Computed values

Task: estimate the r²SCAN+rVV10 result for ZrPt3S3Se5 [Pm].
Answer: computed smallest direct gap 0.636 eV